Computed values

amorphous In-Ga-Zn-O (In:Ga:Zn = 2:3:1), O atom (neighbours Ga at 1.90 Å (which has 5 O), In at 2.16 Å (5 O), In at 2.17 Å (6 O); 3.92 Å from the defect) at an O vacancy (charge 0; the missing O was bonded to 1 In and 2 Ga; nearest metals Ga at 1.4 Å, Ga at 1.7 Å, In at 2.3 Å, Ga at 3.5 Å and Zn at 3.6 Å), broadened by 1 eV, energy scale aligned to the experimental peak of ZnO / r2SCAN with half a core hole (remark: such values missed their lab check; a learned potential made the glass) / oxygen K-edge photoabsorption onset (defined by σ reaching 0.25 Mb) 531.74 eV / centre of gravity of the oxygen K-edge X-ray absorption spectrum over 528–548 eV 538.46 eV / location of the 1st of 3 maxima in the O K-edge absorption cross-section 534.2 eV / O K-edge NEXAFS peak energy (2nd peak out of 3) 537.9 eV / E_peak (O K-edge absorption, peak 3 of 3) 541.9 eV
amorphous In-Ga-Zn-O (In:Ga:Zn = 1:3:2), O atom (of a hydroxyl; neighbours Ga at 1.91 Å (which has 4 O), Zn at 2.02 Å (4 O), In at 2.53 Å (5 O); H at 0.975 Å; 0.98 Å from the defect) at interstitial H (charge +1; as a hydroxyl; nearest metals Ga at 2.4 Å, Zn at 2.5 Å, Ga at 2.9 Å, In at 3.0 Å and In at 3.0 Å), broadened by 1 eV, energy scale aligned to the experimental peak of ZnO / r2SCAN with a full core hole (remark: such values missed their lab check; a learned potential made the glass) / oxygen K-edge photoabsorption onset (defined by σ reaching 0.25 Mb) 534.19 eV / centre of gravity of the oxygen K-edge X-ray absorption spectrum over 528–548 eV 539.23 eV / energy of the absorption maximum in the single-peaked O K-edge spectrum 537.1 eV
amorphous In-Ga-Zn oxide (In:Ga:Zn = 3:2:1), O atom (neighbours Ga at 1.92 Å (which has 5 O), In at 2.09 Å (5 O), In at 2.16 Å (6 O), In at 2.47 Å (5 O); 3.69 Å from the defect) at an O vacancy (charge +2; the missing O was bonded to 2 In and 2 Ga; nearest metals In at 2.2 Å, Ga at 2.2 Å, Ga at 2.3 Å, In at 2.4 Å and In at 3.0 Å), 1 eV broadening, energy scale calibrated to ZnO's measured peak / r2SCAN with half a core hole (remark: such values missed their lab check; a learned potential made the glass; includes a lasting rearrangement of the glass) / oxygen K-edge photoabsorption onset (defined by σ reaching 0.25 Mb) 531.68 eV / centre of gravity of the oxygen K-edge X-ray absorption spectrum over 528–548 eV 538.99 eV / location of the 1st of 3 maxima in the O K-edge absorption cross-section 532.9 eV / O K-edge NEXAFS peak energy (2nd peak out of 3) 537.8 eV / E_peak (O K-edge absorption, peak 3 of 3) 546.1 eV
amorphous In-Ga oxide (In:Ga = 1:2), O atom (neighbours Ga at 1.76 Å (which has 4 O), Ga at 1.77 Å (4 O)), defect-free, quenched sample 7, 1 eV broadening, energy scale calibrated to ZnO's measured peak / r2SCAN with a full core hole (remark: such values missed their lab check; a learned potential made the glass) / oxygen K-edge photoabsorption onset (defined by σ reaching 0.25 Mb) 531.81 eV / centre of gravity of the oxygen K-edge X-ray absorption spectrum over 528–548 eV 538.55 eV / location of the 1st of 3 maxima in the O K-edge absorption cross-section 535.4 eV / O K-edge NEXAFS peak energy (2nd peak out of 3) 541.3 eV / E_peak (O K-edge absorption, peak 3 of 3) 544.1 eV